VS3 (Pnnm), (101) surface by r²SCAN → ionisation energy 5.84 eV